Calculations on γ-InSe (R3m) with Sn on 3.12% of the In sites (5.3×10²⁰ cm⁻³) (bulk layered crystal, periodic array of neutral dopants, site beside 3 Se and 1 In (in its layer's upper half, along z), at the undoped r2SCAN+rVV10 lattice, site symmetry m, no spin-orbit coupling) with LAK on r2SCAN+rVV10 geometries (remark: not checked against measurements) yield a computed band gap E_g of the undoped host of 1.150 eV.
Calculations on the band of the O-H stretch of OH bonded to three Ti (3 modes per cell) at the reacting site before the step O-H* + MoO2Cl2 → O-MoO2Cl* + HCl on TiN(111), with a full layer of O in the places of the next N, and H on one O in three (0.9 nm² cell) with r2SCAN+rVV10 (remark: such values missed their lab check in r2SCAN+rVV10; an idealized termination) yield a mean harmonic wavenumber weighted by IR intensity of 3779 cm⁻¹, a band position with Morse anharmonic correction of 3586 cm⁻¹ and a harmonic wavenumber ν̃ of the deuterated analogue (D instead of H) of 2751 cm⁻¹.
Calculations on Cu on Zn's site next to a vacancy of O in wurtzite ZnO (P63mc) (charge 0, spin 1/2, about Cs symmetry, nucleus: Cu with 3 O at 1.91 to 1.95 Å, part of the defect and with the most spin) with DD-PBE0 on HSE06 geometries (remark: not checked against measurements; this charge is never the stable one; the sign means little, as η is near 1) yield a nuclear quadrupole coupling constant e²qQ/h of ⁶³Cu of 112 MHz.
With RPBE, we obtain for In at the coincidence interface of Mo(110) with bcc Ta(110) (one solute atom per 0.63 nm², matched at 9:8 surface cells, rotated by 19.5°, Ta strained by 1.1% and 1.1%) (remark: not checked against measurements; an idealized interface, with no sites tried inside the Ta; an atom of the conductor has entered the other material) a minimum segregation energy over all sites, relative to a substitutional site in bulk Mo (negative if bound) of 0.02 eV.